Formula	Space group	Method	Remark	Formation energy per atom [eV per atom]
V3PO7	R3m, No. 160	DFT-HSE06	-	-2.67
Ru-Rh-Co compound RuRh2Co2	P3m1, No. 156	MACE-MPA-0 (machine-learned potential)	-	0.08
Mg-Y-Rh compound MgY2Rh3	P-3m1, No. 164	rev-vdW-DF2	doubtful: it includes the strain energy of another functional's geometry	-0.75
ordered Hf2Sb0.5As0.5	Cmcm, No. 63	PET-MAD-S 1.6 (machine-learned potential)	-	-0.61
Ca-Ag-Zn compound Ca2Ag6Zn	P-3m1, No. 164	PET-MAD-S 1.6 (machine-learned potential)	-	-0.20
ordered Hf0.25Zr0.75CoNiZn	P-43m, No. 215	DFT-HSE06	doubtful: it includes the strain energy of another functional's geometry	-0.18
Nb-Pt-Au compound Nb10PtAu	P-1, No. 2	r2SCAN+SOC	-	-0.18
Mg4Ra4Sb3PH4	P3m1, No. 156	DFT-HSE06	-	-0.79